the gas-phase reaction [BeBr2]2 → 2 BeBr2 by CCSD(T)//PBE0-D3(BJ) (remark: not checked against measurements) => dissociation enthalpy at 298 K 97.7 kJ/mol